DFT results

When ZnSnO2 in P4mm (under 3 GPa pressure) is calculated with optB88-vdW+U, the calculated energy band gap is 0.96 eV.
When InYN2 in R-3m (keeping the ScInN2 lattice) is calculated with DFT (PBEsol), the minimum optical phonon frequency ω_min at the Γ point (imaginary modes negative) is 142.3 cm⁻¹, the mean high-frequency relative permittivity is 8.194, the polarization-averaged long-wavelength refractive index is 2.862 and the birefringence (ne − no) is -0.107.